At the PBEsol level, indium-site thallium in In2Y6N (Fm-3m, no. 225) (1 out of 8) shows a substitutional energy of 0.21 eV.
At the BEEF-vdW level, Cu4La2MgSi3 (P-4m2, no. 115) shows a density of states within about 0.4 eV of the Fermi energy of 0.449 states/eV per atom.
According to r2SCAN, the (10-10) surface of Hf2AsP (R-3m) (6.4 Å film) (remark: doubtful: it includes the strain energy of another functional's geometry) has a surface energy σ of 1.54 J/m2.
At the GAM level, the (11-20) surface of Ni2CoIrSc4 (R-3m, no. 166) (8.9 Å slab) shows a work function φ of 3.59 eV.